At the rVV10 level, CaP₂O₄H₄ (C2/c, no. 15) shows a calculated largest eigenvalue gap in the neighborhood of the Fermi level of 5.299 eV and a calculated energy of the lowest unoccupied state relative to the highest occupied state of 5.299 eV. At the HSE06+D3(BJ) level, a sheet of HfTiSe4 (C2/m) (2 layers) shows a CBM depth below vacuum of 5.17 eV. According to GGA-PBEsol, BiSnAg (F4̄3m, no. 216) has a bulk modulus of 65 GPa. At the HSE level, LaSrSi₄ (I4̄m2, no. 119) shows a calculated electronic band gap of 0.00 eV.